DFT results

Q: What does ωB97X-D3(BJ) give for gaseous Si(O)HMe⁺ (doublet, cation of: hydrido(methyl)oxosilicon) (remark: the ion is at best metastable)?
A: The Hirshfeld spin population ρ_spin of the single-atom H substituent on the central Si is 0.03 and the spin population on the CH₃ ligand from Hirshfeld analysis is 0.04.